DFT results

[r²SCAN+rVV10] amorphous SiO2 bearing 2.1 trimethylsiloxy groups and 2.1 OH groups per nm², etch step (*O)3Si(OSi(CH3)3) + HF(g) → (*O)2SiF(OSi(CH3)3) + *OH (HF breaking the Si-O back bond), scission of the 1.65 Å bond at the Si with starting Si-O bonds of 1.59, 1.61, 1.65 and 1.65 Å, in-plane cell area 1.45 nm² (remark: one patch of a glass that a learned potential made; one site of one small amorphous model; charges from the smooth valence density): summed Bader partial charge of the atoms supplied by the gas (transition state) = -0.11 e, Bader charge summed over all atoms from the incoming gas in the adsorbed-product configuration = -0.19 e